DFT results

Si, Co at a substitutional site, charge 0, spin 1/2, about C3v symmetry, nucleus: Si with 4 Si at 2.35 to 2.36 Å, 5.91 Å from the atom with the most spin, mean of 3 alike by r2SCAN on HSE06 geometries (remark: not fully relaxed; may be spin-contaminated; the isotropic part lacks core polarization) => isotropic ²⁹Si hyperfine coupling a -17.1 MHz, axial ²⁹Si hyperfine coupling b (A∥ = a + 2b) -2.47 MHz
β-Si<sub>3</sub>N<sub>4</sub>, Si-site C, charge -1, spin 1/2, about C1 symmetry, nucleus: Si with 4 N at 1.72 to 1.74 Å, 2.52 Å from the atom with the most spin by DD-PBE0 on HSE06 geometries (remark: this charge is never the stable one; the isotropic part lacks core polarization) => isotropic ²⁹Si hyperfine coupling a -62.7 MHz, axial ²⁹Si hyperfine coupling b (A∥ = a + 2b) -3.49 MHz
4H-SiC, N interstitial next to a C interstitial, 4H polytype, charge 0, spin 1/2, about C1 symmetry, nucleus: Si with 4 C at 1.85 to 1.90 Å, 2.76 Å from the atom with the most spin by PBEsol on HSE06 geometries (remark: this charge is never the stable one; the isotropic part lacks core polarization) => isotropic ²⁹Si hyperfine coupling a -116 MHz, axial ²⁹Si hyperfine coupling b (A∥ = a + 2b) -7.48 MHz